First-principles data

formula, space group, theory, result
Sr7Ru3O13, "P4/mmm, tetragonal", DFT (r2SCAN), "ρλ figure of merit 37.8 10⁻¹⁶ Ω m²; resistivity × electron MFP, best axis 25.3 10⁻¹⁶ Ω m²; spin polarization P of the electric current (P < 0 for minority spin) -100 %"
SrAg6Al4Ge2O12, "C2/m, monoclinic", DFT (r2SCAN), "ρλ figure of merit 51.7 10⁻¹⁶ Ω m²; resistivity × electron MFP, best axis 34.4 10⁻¹⁶ Ω m²; spin polarization P of the electric current (P < 0 for minority spin) 0.00 %"
LiTiO2, I41/amd, DFT (r2SCAN), "ρλ figure of merit 22.0 10⁻¹⁶ Ω m²; resistivity × electron MFP, best axis 17.6 10⁻¹⁶ Ω m²; highest ρλ among the transport axes 44.2 10⁻¹⁶ Ω m²; spin polarization P of the electric current (P < 0 for minority spin) 0.00 %"
Cu3Ge18O32, "Cm, monoclinic", DFT (r2SCAN), "ρλ figure of merit 87.9 10⁻¹⁶ Ω m²; resistivity × electron MFP, best axis 56.1 10⁻¹⁶ Ω m²; spin polarization P of the electric current (P < 0 for minority spin) 0.00 %"